DFT results

According to r2SCAN, UZnNaN3 in P2_1/m, #11 has a N 2p electron count per atom (filled states) of 4.0 and a band center ε_2p − E_VBM of occupied N states of -2.30 eV.

At the r²SCAN + SOC level, Na2CdSiO4 in I-4 shows a spin-orbit-induced spin splitting in the valence band of 2 meV and a SOC-induced conduction-band spin splitting of 0.00 meV.

According to r2SCAN, LaMgN3 in P-1 has a ρλ along the worst axis of 350 ×10⁻¹⁶ Ω m².

At the r2SCAN level, Zn4LaCa in F-43m, #216 shows a partial DOS of Ca 3d states at EF per eV and Ca atom of 0.54, a partial DOS of La 5d states at EF per eV and La atom of 0.84, a partial DOS of La 4f states at EF per eV and La atom of 0.12 and a partial DOS of Zn 3d states at EF per eV and Zn atom of 0.009.